According to DD-RSH-CAM, a K substitutional on Al in ordered In0.125Al0.875N [Cm, No. 8] (ordered alloy, Wyckoff position 2a, coordinated by 4 N at an average distance of 1.91 Å) has a shortest K–N bond length, q = 0 of 2.37 Å and an off-center displacement of K (charge state 0) of 0.14 Å.